DFT results

Task: estimate the r²SCAN+rVV10 result for PdBa₆P₂ in C2/m, #12.
Answer: ⟨q_Bader⟩(Ba) 0.98 e, ⟨q_Bader⟩(Pd) -1.59 e and ⟨q_Bader⟩(P) -1.90 e

Task: estimate the r²SCAN+rVV10 shifted to the HSE06 gap result for C₇H₁₄ClN₁₀NdO₆ in P1̄, #2.
Answer: static index of refraction (electronic only) 1.69, ε_inf 2.87, optical constant n at 589 nm 1.72, birefringence in the long-wavelength limit 0.200, birefringence (λ = 589 nm) 0.215 and Abbe coefficient 43